Simulation summary

crystal & system & method & remark & result \\
\hline
a-InGaO (In:Ga = 1:1) & O atom (bonded to 3 Ga at 1.86 to 1.91 Å), pristine, quenched model 5 & r2SCAN & such values missed their lab check; a learned potential made the glass & nuclear quadrupole coupling constant C_Q of ¹⁷O 6.09 MHz; electric field gradient asymmetry parameter 0.18 \\
amorphous In-Ga-Zn oxide (In:Ga:Zn = 5:1:3) & O atom (bonded to 3 In and 1 Zn; 3.43 Å from the defect) at two interstitial H from a split H2 (charge 0; as one H on metal and a hydroxyl; the metals nearest to either H are Zn at 1.7 Å, Zn at 2.0 Å, In at 2.5 Å, In at 2.6 Å and In at 2.6 Å) & r2SCAN & such values missed their lab check; a learned potential made the glass & nuclear quadrupole coupling constant C_Q of ¹⁷O 1.82 MHz; electric field gradient asymmetry parameter 0.63 \\
a-InZnO (In:Zn = 1:2) & O atom (bonded to 2 In and 2 Zn; 3.29 Å from the defect) at an O vacancy with one H 2.6 Å away (charge -1; as H on metal; the missing O was bonded to 2 In and 1 Zn; the metals nearest to the vacant site are Zn at 1.7 Å, In at 1.7 Å, In at 1.9 Å, In at 3.2 Å and Zn at 3.7 Å) & LAK on r2SCAN geometries & such values missed their lab check; a learned potential made the glass; metals trap two of the electrons, and in HSE06 such forms are almost never as stable as charge +1 & nuclear quadrupole coupling constant C_Q of ¹⁷O 1.14 MHz \\
a-InGaO (In:Ga = 1:5) & O atom (bonded to 1 In and 2 Ga; 3.10 Å from the defect) at interstitial H (charge -1; as a hydroxyl; nearest metals Ga at 2.5 Å, In at 2.7 Å, Ga at 2.7 Å, Ga at 2.9 Å and Ga at 2.9 Å) & HSE06 on r2SCAN geometries & such values missed their lab check; a learned potential made the glass; metals trap two of the electrons, and in HSE06 such forms are almost never as stable as charge +1 & nuclear quadrupole coupling constant C_Q of ¹⁷O 5.15 MHz \\
amorphous Ga-Zn oxide (Ga:Zn = 1:1) & O atom (bonded to 2 Ga and 1 Zn at 1.81 to 1.97 Å), defect-free, quenched sample 5 & r2SCAN & such values missed their lab check; a learned potential made the glass & nuclear quadrupole coupling constant C_Q of ¹⁷O 3.98 MHz; electric field gradient asymmetry parameter 0.37 \\
a-InZnO (In:Zn = 2:1) & O atom (bonded to 3 In and 1 Zn; 3.12 Å from the defect) at an O vacancy holding one H (charge +1; as H on metal; the missing O was bonded to 3 In and 1 Zn; nearest metals In at 2.1 Å, In at 2.2 Å, In at 2.5 Å, Zn at 2.7 Å and In at 3.6 Å) & LAK on r2SCAN geometries & such values missed their lab check; a learned potential made the glass; includes a lasting rearrangement of the glass & nuclear quadrupole coupling constant C_Q of ¹⁷O -1.30 MHz \\
a-GaZnO (Ga:Zn = 2:1) & O atom (bonded to 3 Ga; to 4 Ga without the defect; 3.94 Å from the defect) at an O vacancy (charge +2; the missing O was bonded to 2 Ga and 1 Zn; nearest metals Ga at 1.9 Å, Ga at 2.2 Å, Zn at 2.5 Å, Ga at 3.4 Å and Ga at 3.5 Å) & LAK on r2SCAN geometries & such values missed their lab check; a learned potential made the glass & nuclear quadrupole coupling constant C_Q of ¹⁷O 3.94 MHz \\
Ga2O3 with an amorphous structure & O atom (bonded to 3 Ga; 1.97 Å from the defect) at an O vacancy with one H 3.0 Å away (charge -1; as H on metal; the missing O was bonded to 3 Ga; the metals nearest to the vacant site are Ga at 1.0 Å, Ga at 1.8 Å, Ga at 2.5 Å, Ga at 3.0 Å and Ga at 3.2 Å) & r2SCAN & such values missed their lab check; a learned potential made the glass; metals trap two of the electrons; includes a lasting rearrangement of the glass & nuclear quadrupole coupling constant C_Q of ¹⁷O 3.64 MHz; electric field gradient asymmetry parameter 0.42 \\
amorphous In-Ga oxide (In:Ga = 3:1) & O atom (bonded to 3 In and 1 Ga; 2.94 Å from the defect) at an O vacancy holding one H (charge +1; as H on metal; the missing O was bonded to 4 In; nearest metals In at 2.0 Å, In at 2.2 Å, In at 2.4 Å, In at 2.6 Å and In at 3.3 Å) & HSE06 on r2SCAN geometries & such values missed their lab check; a learned potential made the glass & nuclear quadrupole coupling constant C_Q of ¹⁷O -0.77 MHz \\
a-InGaO (In:Ga = 2:1) & O atom (bonded to 1 In and 2 Ga; 3.83 Å from the defect) at interstitial H (charge -1; as a hydroxyl; nearest metals Ga at 2.4 Å, In at 2.5 Å, In at 2.6 Å, In at 2.6 Å and In at 2.9 Å) & HSE06 on r2SCAN geometries & such values missed their lab check; a learned potential made the glass; it may ionize in a larger cell; metals trap two of the electrons, and in HSE06 such forms are almost never as stable as charge +1 & nuclear quadrupole coupling constant C_Q of ¹⁷O 5.05 MHz \\
a-InGaO (In:Ga = 1:2) & O atom (bonded to 1 In and 2 Ga; 3.18 Å from the defect) at an O vacancy holding one H (charge +1; as H on metal; the missing O was bonded to 2 In and 1 Ga; nearest metals Ga at 1.9 Å, In at 2.7 Å, Ga at 3.0 Å, Ga at 3.2 Å and In at 3.2 Å) & HSE06 on r2SCAN geometries & such values missed their lab check; a learned potential made the glass & nuclear quadrupole coupling constant C_Q of ¹⁷O 4.16 MHz \\
non-crystalline In–Ga–Zn oxide with [In]:[Ga]:[Zn] = 2:1:3 & O atom (bonded to 2 In and 2 Zn; 3.30 Å from the defect) at an O vacancy holding one H (charge -1; as H on metal; the missing O was bonded to 1 In and 3 Zn; nearest metals In at 1.6 Å, Zn at 2.0 Å, Zn at 2.0 Å, Zn at 2.2 Å and Zn at 3.1 Å) & r2SCAN & such values missed their lab check; a learned potential made the glass; it may ionize in a larger cell; metals trap two of the electrons, and in HSE06 such forms are almost never as stable as charge +1; the sign means little, as η is near 1 & nuclear quadrupole coupling constant C_Q of ¹⁷O -2.40 MHz; electric field gradient asymmetry parameter 0.99 \\